[r2SCAN] tetragonal RuWO₄ (I4₁md) (remark: doubtful: the cell and its end members may not have kept one structure): mixing enthalpy with respect to P42/mnm RuO₂ and P42/mnm WO₂ = -175.2 meV per atom